Simulation summary

Task: estimate the rev-vdW-DF2 result for Al(CH3)F2/RuAl(110) with mixed Al/Ru termination.
Answer: maximum Al–F bond distance in the adsorbate 1.81 Å